When diffusion of Sb along the fcc Cu Σ5 (310)[001] symmetric tilt GB is calculated with PBEsol (remark: the same calculation in r2SCAN missed its lab check), the energy of the substitutional Sb above the most stable state of Sb there is 0.00 eV, the energy of the pair of substitutional Sb and a vacancy on Cu sites above the most stable state of Sb there is 0.29 eV and the energy of the Sb interstitial or interstitialcy above the most stable state of Sb there is 0.28 eV.